Computed values

Task: estimate the PBEsol result for Sc migration by the vacancy mechanism in β-Ga2O3 (C2/m) (path: the lowest for long-range travel along one line, on Ga's site, paired with a vacancy of Ga, charge -3) (remark: depends on the cell's size; a rival form or path lies close; not checked against measurements).
Answer: lowest principal value of the elastic dipole difference, saddle point minus orientation-averaged ground state (positive = expansive) -3.5 eV, intermediate principal component of the activation elastic dipole, saddle point minus orientation-averaged ground state (positive if it expands the crystal) 3.2 eV and largest principal value of the saddle-point elastic dipole tensor relative to the orientationally averaged ground-state dipole tensor (positive for lattice expansion) 16.6 eV

Task: estimate the PBEsol result for H migration by the interstitial mechanism in C (Fd-3m) (path: the lowest for long-range travel, charge -1) (remark: the same calculation in r2SCAN missed its lab check).
Answer: lowest principal value of the elastic dipole difference, saddle point minus orientation-averaged ground state (positive = expansive) -17.7 eV, intermediate principal component of the activation elastic dipole, saddle point minus orientation-averaged ground state (positive if it expands the crystal) -5.9 eV and largest principal value of the saddle-point elastic dipole tensor relative to the orientationally averaged ground-state dipole tensor (positive for lattice expansion) 18.6 eV

Q: What does PBEsol give for migration of the copper interstitial in anatase titanium dioxide (path: the lowest for long-range travel, charge +2) (remark: the supercell may bias an open shell's anisotropy; not checked against measurements)?
A: The lowest principal value of the elastic dipole difference, saddle point minus orientation-averaged ground state (positive = expansive) is -5.0 eV, the intermediate principal component of the activation elastic dipole, saddle point minus orientation-averaged ground state (positive if it expands the crystal) is 1.0 eV and the largest principal value of the saddle-point elastic dipole tensor relative to the orientationally averaged ground-state dipole tensor (positive for lattice expansion) is 6.5 eV.

Task: estimate the PBEsol result for Cu migration by the vacancy mechanism in Ag (Fm-3m) (path: the lowest for long-range travel, on Ag's site, paired with a vacancy of Ag) (remark: a rival form or path lies close; this method missed its lab check).
Answer: lowest principal value of the elastic dipole difference, saddle point minus orientation-averaged ground state (positive = expansive) 0.0 eV, intermediate principal component of the activation elastic dipole, saddle point minus orientation-averaged ground state (positive if it expands the crystal) 1.6 eV and largest principal value of the saddle-point elastic dipole tensor relative to the orientationally averaged ground-state dipole tensor (positive for lattice expansion) 5.1 eV

Q: What does PBEsol give for migration of the carbon interstitial in HZO (#7) (an ordered alloy, path: the lowest for long-range travel along one line, charge +4) (remark: a rival form or path lies close; not checked against measurements)?
A: The lowest principal value of the elastic dipole difference, saddle point minus orientation-averaged ground state (positive = expansive) is -9.6 eV, the intermediate principal component of the activation elastic dipole, saddle point minus orientation-averaged ground state (positive if it expands the crystal) is -7.6 eV and the largest principal value of the saddle-point elastic dipole tensor relative to the orientationally averaged ground-state dipole tensor (positive for lattice expansion) is 6.6 eV.

Q: What does r2SCAN give for migration of the hydrogen interstitial in alpha-alumina (#167) (path: the lowest for long-range travel, charge +1) (remark: not checked against measurements)?
A: The lowest principal value of the elastic dipole difference, saddle point minus orientation-averaged ground state (positive = expansive) is -3.8 eV, the intermediate principal component of the activation elastic dipole, saddle point minus orientation-averaged ground state (positive if it expands the crystal) is -1.6 eV and the largest principal value of the saddle-point elastic dipole tensor relative to the orientationally averaged ground-state dipole tensor (positive for lattice expansion) is 7.8 eV.

Task: estimate the PBEsol result for migration of the manganese interstitial in monoclinic hafnium oxide (#14) (path: the lowest for long-range travel along one line, charge +2) (remark: a change of spin could lower the barrier; the supercell may bias an open shell's anisotropy; not checked against measurements).
Answer: lowest principal value of the elastic dipole difference, saddle point minus orientation-averaged ground state (positive = expansive) 1.1 eV, intermediate principal component of the activation elastic dipole, saddle point minus orientation-averaged ground state (positive if it expands the crystal) 8.2 eV and largest principal value of the saddle-point elastic dipole tensor relative to the orientationally averaged ground-state dipole tensor (positive for lattice expansion) 19.1 eV

Task: estimate the PBEsol result for Zn migration by the vacancy mechanism in W (Im-3m) (path: the lowest for long-range travel, on W's site, paired with a vacancy of W) (remark: this method missed its lab check).
Answer: lowest principal value of the elastic dipole difference, saddle point minus orientation-averaged ground state (positive = expansive) -3.5 eV, intermediate principal component of the activation elastic dipole, saddle point minus orientation-averaged ground state (positive if it expands the crystal) 3.7 eV and largest principal value of the saddle-point elastic dipole tensor relative to the orientationally averaged ground-state dipole tensor (positive for lattice expansion) 5.0 eV

Task: estimate the PBEsol result for P migration by the vacancy mechanism in fluorite-type CoSi2 (Fm-3m) (path: the lowest for long-range travel, on Si's site, paired with a vacancy of Si) (remark: not checked against measurements).
Answer: lowest principal value of the elastic dipole difference, saddle point minus orientation-averaged ground state (positive = expansive) -3.2 eV, intermediate principal component of the activation elastic dipole, saddle point minus orientation-averaged ground state (positive if it expands the crystal) -1.4 eV and largest principal value of the saddle-point elastic dipole tensor relative to the orientationally averaged ground-state dipole tensor (positive for lattice expansion) 16.2 eV

Q: What does RPBE give for Mn migration by the vacancy mechanism in Ta (Im-3m) (path: the lowest for long-range travel, on Ta's site, paired with a vacancy of Ta) (remark: the same calculation in PBEsol missed its lab check)?
A: The lowest principal value of the elastic dipole difference, saddle point minus orientation-averaged ground state (positive = expansive) is 5.4 eV, the intermediate principal component of the activation elastic dipole, saddle point minus orientation-averaged ground state (positive if it expands the crystal) is 5.4 eV and the largest principal value of the saddle-point elastic dipole tensor relative to the orientationally averaged ground-state dipole tensor (positive for lattice expansion) is 5.7 eV.

Q: What does PBEsol give for migration of the nitrogen interstitial in 4H-silicon carbide (#186) (path: the lowest for long-range travel within one plane, charge -1) (remark: a rival form or path lies close; not checked against measurements)?
A: The lowest principal value of the elastic dipole difference, saddle point minus orientation-averaged ground state (positive = expansive) is -10.5 eV, the intermediate principal component of the activation elastic dipole, saddle point minus orientation-averaged ground state (positive if it expands the crystal) is 3.2 eV and the largest principal value of the saddle-point elastic dipole tensor relative to the orientationally averaged ground-state dipole tensor (positive for lattice expansion) is 12.5 eV.

Q: What does r2SCAN give for migration of the fluorine interstitial in iridium (path: the lowest for long-range travel) (remark: the same calculation in PBEsol missed its lab check)?
A: The lowest principal value of the elastic dipole difference, saddle point minus orientation-averaged ground state (positive = expansive) is -2.8 eV, the intermediate principal component of the activation elastic dipole, saddle point minus orientation-averaged ground state (positive if it expands the crystal) is 0.4 eV and the largest principal value of the saddle-point elastic dipole tensor relative to the orientationally averaged ground-state dipole tensor (positive for lattice expansion) is 3.6 eV.

Task: estimate the HSE06 result for Zr migration by the interstitial mechanism in wurtzite AlN (P63mc) (path: the lowest for long-range travel within one plane, charge +2) (remark: not checked against measurements).
Answer: lowest principal value of the elastic dipole difference, saddle point minus orientation-averaged ground state (positive = expansive) -8.3 eV, intermediate principal component of the activation elastic dipole, saddle point minus orientation-averaged ground state (positive if it expands the crystal) -4.1 eV and largest principal value of the saddle-point elastic dipole tensor relative to the orientationally averaged ground-state dipole tensor (positive for lattice expansion) 1.9 eV

Task: estimate the PBEsol result for Cu migration by the vacancy mechanism in wurtzite ZnO (P63mc) (path: the lowest for long-range travel within one plane, on Zn's site, paired with a vacancy of Zn, charge -2) (remark: a rival form or path lies close; the supercell may bias an open shell's anisotropy; not checked against measurements).
Answer: lowest principal value of the elastic dipole difference, saddle point minus orientation-averaged ground state (positive = expansive) -10.8 eV, intermediate principal component of the activation elastic dipole, saddle point minus orientation-averaged ground state (positive if it expands the crystal) -4.6 eV and largest principal value of the saddle-point elastic dipole tensor relative to the orientationally averaged ground-state dipole tensor (positive for lattice expansion) -0.8 eV

Q: What does PBEsol give for migration of the platinum interstitial in bixbyite indium oxide (#206) (path: the lowest for long-range travel, charge +2) (remark: depends on the cell's size; not checked against measurements)?
A: The lowest principal value of the elastic dipole difference, saddle point minus orientation-averaged ground state (positive = expansive) is -1.4 eV, the intermediate principal component of the activation elastic dipole, saddle point minus orientation-averaged ground state (positive if it expands the crystal) is 10.5 eV and the largest principal value of the saddle-point elastic dipole tensor relative to the orientationally averaged ground-state dipole tensor (positive for lattice expansion) is 13.7 eV.

Q: What does PBEsol give for Zn migration by the interstitial mechanism in zinc-blende SiGe (F-43m) (an ordered alloy, path: the lowest for long-range travel, charge +2) (remark: a rival form or path lies close; not checked against measurements)?
A: The lowest principal value of the elastic dipole difference, saddle point minus orientation-averaged ground state (positive = expansive) is 0.6 eV, the intermediate principal component of the activation elastic dipole, saddle point minus orientation-averaged ground state (positive if it expands the crystal) is 2.4 eV and the largest principal value of the saddle-point elastic dipole tensor relative to the orientationally averaged ground-state dipole tensor (positive for lattice expansion) is 2.4 eV.